Computed values

We ran DFT-PBE on huntite-type lanthanum iron borate and found that its energy of formation is -2.09 eV per atom. When Al3AsO6 [P-3] is calculated with r²SCAN+rVV10, the calculated least direct gap is 4.78 eV. When Al1 Pt1 Ti1 [#194] is calculated with DFT (r2SCAN), the energy of formation is -0.98 eV per atom. We ran DFT-PBE on Au9 Dy4 In3 [#221] (NM calculation) and found that its volume is 21.1 Å³ per atom. We ran DFT (r2SCAN) on Ag2 O4 Tl1 V1 [#121] and found that its density is 7.11 g/cm³, its energy above competing phases is 1 meV/atom and its cohesive energy is 4.39 eV/atom. We ran PBEsol+DMFT at 600 K with a fixed double counting, paramagnetic on K2Ti2Sb2O [I4/mmm] (double counting: fixed, kelvin: 600) and found that its paramagnet's gap by DMFT is 0.0 eV, its mass enhancement by DMFT is 1.6, its electronic heat capacity coefficient γ by DMFT, per formula unit is 17.1 mJ/(mol K²), its paramagnet's largest lasting local moment along one axis by DMFT is 0.4 μB and its largest instantaneous local moment along one axis by DMFT is 1.56 μB. When K2Ag3Au3S4 [P-3m1] is calculated with DFT (r2SCAN), the net moment is 0.00 μB per atom. We ran DFT (r2SCAN) on La(CN)3 [P63/m] and found that its net moment is 0.00 μB per atom. As measured, LaCuOS (P4/nmm) has a band gap of 3.1 eV (ZrCuSiAs type). When lanthanum copper oxysulfide (LaCuOS) [#129] is calculated with hybrid DFT (HSE06), the calculated least direct gap is 2.89 eV. When Ag1 Cs4 Hg1 O4 [#12] is calculated with DFT (r2SCAN), the energy of formation is -1.02 eV per atom. We ran hybrid DFT (HSE06) on C4 Mg1 N4 Na4 [#107] and found that its calculated least direct gap is 6.07 eV. We ran DFT (r2SCAN) on Be6 Fe6 Sc1 [#71] (remark: the magnetic order is undecided) and found that its largest atomic moment is 2.37 μB, its magnetisation is 0.90 T, its size of the spin polarisation at Fermi level is 39 % and its lead of parallel spins over the best other order is 0.0 meV per magnetic atom. We ran r²SCAN+rVV10 on As2 Au3 Cs2 Tl1 [#166] and found that its volume is 30.9 Å³ per atom. We ran r²SCAN+U on BeMnTiO4 [Imma] and found that its density is 4.28 g/cm³ and its energy above competing phases is 250 meV/atom. We ran r²SCAN+U on Ca1 Mn4 Ni3 O12 [#204] and found that its largest atomic moment is 2.56 μB, its magnetisation is 0.37 T and its lead of parallel spins over the best other order is -41 meV per magnetic atom. We ran DFT-PBE on Al1 Cs1 Te2 [#15] and found that its volume is 43.6 Å³ per atom. We ran DFT (r2SCAN) on Ce1 Cu1 Se2 [#14] and found that its energy of formation is -1.48 eV per atom. When potassium telluride (K2Te) [#225] is calculated with DD-RSH-CAM with spin-orbit coupling, the calculated band gap is 3.95 eV. We ran hybrid DFT (HSE06) on CsRb2P7 [P41] and found that its calculated band gap is 3.00 eV. When the (100) surface of ScRh3B [Pm-3m] is calculated with DFT (r2SCAN), the surface energy is 2.23 J/m². Experiment gives WB (I41/amd) a density of 15.2 g/cm³ (298 K). Experiment gives WB (tetragonal, I41/amd) a cohesive energy of 7.73 eV per atom (atomization energy from thermochemical data at 298 K). When WB [Pnma] is calculated with DFT-PBE, the density is 15.35 g/cm³, the energy above competing phases is 28 meV/atom, the cohesive energy is 7.67 eV/atom and the states at Fermi level is 0.44 per eV per atom. We ran DFT (r2SCAN) on BaSiB2O6 [Cc] and found that its volume is 10.5 Å³ per atom. Experiment gives SrGeO3 (triclinic, P-1) a density of 4.47 g/cm³ (direct density measurement). When cubic perovskite strontium germanate is calculated with r²SCAN+rVV10, the density is 6.34 g/cm³, the energy above competing phases is 42 meV/atom and the cohesive energy is 5.44 eV/atom. Measurements on NiO (Fm-3m) find an ordered moment of 1.8 μB (for Ni, neutron diffraction). We ran r²SCAN+U on nickel(II) oxide (NiO) [#194] and found that its largest atomic moment is 1.65 μB, its magnetisation is 0.00 T and its lead of parallel spins over the best other order is -86.5 meV per magnetic atom. We ran DFT-PBE on Sc2As [P4/nmm] and found that its volume is 20.0 Å³ per atom. We ran DFT (r2SCAN) on Au4 Gd1 Mg4 [#139] and found that its net moment is 0.00 μB per atom. We ran DFT-PBE on Fe4 Sc1 Ta1 [#216] and found that its density is 9.14 g/cm³, its energy above competing phases is 16 meV/atom, its cohesive energy is 5.55 eV/atom and its states at Fermi level is 0.80 per eV per atom. We ran r²SCAN+U on Zn3Fe2O6 [R3m] and found that its net moment is 0.00 μB per atom. We ran DFT (r2SCAN) on Sc4Sb2O [I4/mmm] and found that its net moment is 0.00 μB per atom. We ran hybrid DFT (HSE06) on Tl3VO4 [Imm2] and found that its calculated band gap is 3.36 eV. We ran DFT (r2SCAN) on P1 Pt1 Sc1 [#194] and found that its energy of formation is -1.32 eV per atom. When H4 K2 Pd1 Rb2 [#139] is calculated with r²SCAN+rVV10, the density is 2.92 g/cm³, the energy above competing phases is 5 meV/atom and the cohesive energy is 2.21 eV/atom.